| compound | symmetry | functional | result |
|---|---|---|---|
| IrMgO6Zn2 | R3 | r2SCAN | theoretical band gap 0.42 eV |
| Ir2Si2Y | I4/mmm | r2SCAN | first-neighbor distance r(Ir–Si) 2.39 angstrom; first-neighbor distance r(Y–Si) 3.12 angstrom |